Compound & Symmetry & Case & Functional & Remark & Result \\
\hline
Bi₂RuO₅ & P2₁/c & - & DFT-r2SCAN & has imaginary modes; without LO-TO splitting & highest-frequency Γ mode without LO–TO splitting 662 cm⁻¹ \\
RbSb₂ & C2/m & temperature: 600 K & r²SCAN+rVV10 & - & κ_lat 0.42 W/(m K); isotopically pure lattice thermal conductivity 0.42 W/(m K); polycrystalline lattice thermal conductivity (100 nm grain size) 0.38 W/(m K); thermal diffusivity of the lattice 0.41 mm²/s; CV 1.03 MJ/(m³ K); anharmonic linewidth/frequency (heat-capacity-weighted, %) 6.9 \\